{"formula": "Gd2Ti0.25Sn1.75O7", "sg": "Fd-3m", "case": "random alloy", "xc": "r2SCAN meta-GGA", "mean abs. μ_spin in Gd spheres [μ_B]": 6.85}
{"formula": "rhombohedral strontium zinc platinum oxide (Sr3ZnPtO6)", "sg": "R-3c, No. 167", "case": "neutral Zn-site vacancy (V(Zn)), Zn-rich", "xc": "r2SCAN meta-GGA", "formation energy [eV]": 4.0}
{"formula": "rhombohedral CaMgAsCl", "sg": "R-3m, No. 166", "xc": "HSE06 hybrid DFT", "computed Eg (1L) [eV]": 2.69}
{"formula": "monoclinic C10H10Cl4MnN2", "sg": "C2/c, No. 15", "case": "(22-1) slab, terminated by H (out of HCl) over a half-occupied layer of H, Cl (out of HCl) and CH, from the bulk band edges", "xc": "HSE06 hybrid DFT", "E_vac − E_CBM [eV]": 4.0}
{"formula": "GaPSeS3", "sg": "P1", "case": "Fe on Ga's site", "xc": "r2SCAN with HSE06 band edges", "remark": "further charges may be stable", "(+/0) thermodynamic transition level above the valence band edge [eV]": 0.21, "donor ionization energy (+/0) [eV]": 2.92, "acceptor ionization energy (0/-) [eV]": 1.47, "(0/-) thermodynamic transition level below the conduction band edge [eV]": 1.67}
{"formula": "InAs1−xSbx (x = 0.111)", "sg": "F-43m, No. 216", "case": "random solid solution", "xc": "HSE06 hybrid DFT", "computed E_gap [eV]": 0.4}
{"formula": "rhombohedral HgGa4Sb4Te", "sg": "R3m, No. 160", "case": "(01-120) slab, terminated by HgGa4Sb4Te over HgGa4Sb4Te, from the bulk band edges", "xc": "HSE06 hybrid DFT", "E_vac − E_CBM [eV]": 4.4}
{"formula": "Fe2Mo3O12", "sg": "Pbcn", "case": "(100) surface, ending in O over O and MoO, from the bulk band edges", "xc": "r2SCAN+U", "E_vac − E_CBM [eV]": 5.7}
{"formula": "cubic iron silicide (Fe11Si5)", "sg": "Pm-3m, No. 221", "case": "(100) slab, terminated by 4 Fe over FeSi3", "xc": "r2SCAN meta-GGA", "E_vac − EF [eV]": 4.3}
{"formula": "monoclinic MgSO4·H2O", "sg": "C2/c, No. 15", "xc": "r2SCAN with HSE06 band edges", "remark": "only lower bounds", "p-type pinning energy E_pin(p) − E_VBM [eV]": 1.27, "depth of the n-type pinning level below EC [eV]": 3.24}
{"formula": "Ag2CdGeTe3Se", "sg": "Cm", "case": "Ge vacancy", "xc": "r2SCAN+rVV10 with HSE06 band edges", "N_unpaired (q = +2)": 0.00, "N_unpaired (q = 0)": 0.00, "N_unpaired (q = -1)": 1}
{"formula": "tetragonal Ag5(PO4)Se", "sg": "P4/nmm, No. 129", "case": "interstitial Ag (Ag(i)), defect formation energy minimized over growth conditions", "xc": "r2SCAN with HSE06 band edges", "formation energy (charge +1, Fermi level at VBM) [eV]": -0.45, "formation energy (charge 0, Fermi level at VBM) [eV]": 0.88}
{"formula": "rhombohedral ZnZr(SO4)3", "sg": "R3c, No. 161", "case": "(11-20) slab, terminated by 4 O over S and S, from the bulk band edges", "xc": "r2SCAN meta-GGA", "E_vac − E_CBM [eV]": 5.1}
{"formula": "fcc Rh", "case": "dilute solid solution of manganese", "xc": "r2SCAN meta-GGA", "remark": "it replaces Rh", "dissolution energy from the elemental solute [eV]": -0.84, "enthalpy of solution at saturation [eV]": 0.19, "relaxation volume ΔV_rel [Å³ per solute atom]": 0.0, "impurity magnetic moment [μ_B]": 3.7}
{"formula": "cubic nickel scandium oxide (Ni2Sc2O7)", "sg": "Fd-3m, No. 227", "case": "(100) slab, terminated by a half-occupied layer of Ni2Sc2 over O", "xc": "r2SCAN+U", "mean in-plane tensile surface stress [N/m]": 1.4}
{"formula": "B-Ta2O5", "case": "substitutional Pt on the Ta site (Pt(Ta))", "xc": "DD-RSH-CAM", "remark": "further charges may be stable", "full width at half maximum of the emission band at 300 K for electron capture at charge 0 [eV]": 0.73}
{"formula": "rhombohedral CdIn4P4Se", "sg": "R3m, No. 160", "case": "substitutional Y on the Cd site (Y(Cd))", "xc": "r2SCAN+rVV10 with HSE06 band edges", "donor ionization energy (+/0) [eV]": 0.01}
{"formula": "wurtzite ZnO", "sg": "P63mc, No. 186", "case": "Al–S complex (Al(Zn)–S(O))", "xc": "r2SCAN meta-GGA", "Eb for (Al(Zn)-S(O))[+] from Al(Zn)[+] + S(O)[0] (positive = bound) [eV]": -0.54}
{"formula": "full-Heusler Pd2MnSn", "xc": "r2SCAN meta-GGA", "on-site magnetic moment m_Pd [μ_B]": 0.08, "on-site magnetic moment m_Mn [μ_B]": 4.21, "on-site magnetic moment m_Sn [μ_B]": -0.04, "experiment": "ordered moment = 4.2 μB (for Mn)"}
{"formula": "parawollastonite (CaSiO3)", "sg": "P21/c", "case": "interstitial O", "xc": "r2SCAN with HSE06 band edges", "(2+/+) thermodynamic transition level above the valence band edge [eV]": 0.41, "(2+/+) thermodynamic transition level below the conduction band edge [eV]": 6.30, "(+/0) thermodynamic transition level above the valence band edge [eV]": 1.23, "donor ionization energy (+/0) [eV]": 5.48, "acceptor ionization energy (0/-) [eV]": 3.12, "(0/-) thermodynamic transition level below the conduction band edge [eV]": 3.59}
{"formula": "3C-SiC", "case": "substitutional Y on the Si site (Y(Si)), defect formation energy minimized over growth conditions", "xc": "r2SCAN with HSE06 band edges", "remark": "further charges may be stable", "formation energy (EF = Eg/2) [eV]": 5.06}
{"formula": "monoclinic Rb2Ag(SCN)3", "sg": "P21/c, No. 14", "case": "(110) slab, terminated by a half-occupied layer of Ag over Ag, from the bulk band edges", "xc": "HSE06 hybrid DFT", "E_vac − E_CBM [eV]": 1.7}
{"formula": "Zr2Se0.25S0.75", "sg": "Pnnm, No. 58", "case": "random solid solution", "xc": "r2SCAN meta-GGA", "V/N [Å³/atom]": 19}
{"formula": "tetragonal tungsten oxide (WO3)", "sg": "P4/nmm, No. 129", "case": "(101) slab, terminated by a half-occupied layer of O over O, from the bulk band edges", "xc": "r2SCAN meta-GGA", "E_vac − E_CBM [eV]": 7.8, "experiment": "WO3 (P21/c): electron affinity = 6.4 eV"}